Computed values

Crystal, Symmetry, System, Functional, Orientation-averaged phonon thermal conductivity at 300 K [W/m·K], "κ_L (⊥ c, 300 K) [W/m·K]", Phonon thermal conductivity along the c-axis at 300 K [W/m·K], Orientation-averaged phonon thermal conductivity at 300 K for isotopically pure material [W/m·K]
TiSi2C3, P3m1, (0001) in-plane biaxial strain of -1.5%, PET-OMat-S (machine-learned potential), 103.5, 131.8, 47.03, 115.3